Simulation summary

compound, symmetry, theory, result
Ti5Si2As2, Cmce, r²SCAN, ρ_calc 5.23 g/cm3; E_compound − E_competing phases -45 meV/atom; atomisation energy per atom 5.25 eV atom⁻¹; DOS at the Fermi level 0.34 per eV per atom
ZrMo2C3, P63/mmc, DFT-LDA, modulus of rigidity (G) 216 GPa; Young's modulus of elasticity 532 GPa